DFT results

## NO adsorbed at the a-Al2O3 surface with an F density of 7.2 per nm², not dissociated, surface concentration 0.90E14 cm-2
RPBE-D3//r²SCAN+rVV10 results
remark: not checked against measurements; one small patch, and a learned potential made the glass; the surface is metastable, as it has a lower form
adsorption energy (negative if bound): -0.43 eV

## InMe2(OiPr) adsorbed on α-cristobalite SiO2(101) with 4.9 single silanols per nm², not dissociated, surface concentration 0.61E14 cm-2
r²SCAN+rVV10 results
remark: this method missed its lab check; counts from the monomer, though the vapour can be largely dimers; at best metastable, as a reacted form is lower in r2SCAN+rVV10
adsorption energy (negative if bound): -1.72 eV

## C2H6/Si(100)-(2×1)-Cl (one Cl bonded to each dimer atom), not dissociated, surface concentration 0.85E14 cm-2
r²SCAN+rVV10 results
remark: not checked against measurements
adsorption energy (negative if bound): -0.17 eV

## CF adsorbed on hydroxylated monoclinic HfO2(-111), with 2.3 terminal OH and 2.3 bridging OH per nm², coverage 0.76 per nm², intact
HSE06-D3//r²SCAN+rVV10 results
remark: not checked against measurements; at best metastable, as a reacted form is lower in r2SCAN+rVV10
adsorption energy (negative if bound): -2.39 eV